Within PET-OMat-S (machine-learned potential), CuFe₂Se₄ (C2/m, no. 12) is found to have a formation energy per atom of -0.19 eV per atom.